DFT results

Crystal  Symmetry  Theory  Result
Y2NiSi2  C2/m  r²SCAN  saturation magnetization 0.080 T; electron spin polarisation at ε_F 35 %
monoclinic AgO4Se  C2/c, no. 15  r²SCAN  saturation magnetization 0.13 T
tungsten bronze-type CeK2O15Ta5  -  r²SCAN+U  saturation magnetization 0.038 T
trigonal Br6MgPuTl  P-31c, no. 163  r²SCAN+rVV10  saturation magnetization 0.19 T
monoclinic CaCl8Na2Pu  P2/m, no. 10  r²SCAN+U  saturation magnetization 0.14 T
Ni2Pd6Pt  C2/m  r²SCAN  saturation magnetization 0.37 T; electron spin polarisation at ε_F -44 %
monoclinic As4MoV  Cm, no. 8  r²SCAN  saturation magnetization 0.082 T; electron spin polarisation at ε_F 11 %
triclinic MgO12Pu3Tl2  P-1, no. 2  r²SCAN+U  saturation magnetization 0.075 T